Crystal; Case; Method; Remark; Change from r2SCAN in the barrier to migrate 10 Å from its lowest site [eV]
an extra Al atom in amorphous HfSiO4; charge +3, mean over cells; RPA on r2SCAN's orbitals; "not checked against measurements; a learned potential made the glass; a lower path may be missing; from 1 of 3 cells"; 0.07